Computed values

Crystal	Space group	System	Functional	Remark	Result
MgNi4P2	R-3m, No. 166	(11-20) face, 5.6 Å film	DFT (LDA)	-	work function φ 4.8 eV
Mg6ZnIn2	P-62m	(10-10) surface, 7.0 Å film	mBEEF	doubtful: it includes the strain energy of another functional's geometry	surface energy γ 0.7 J/m²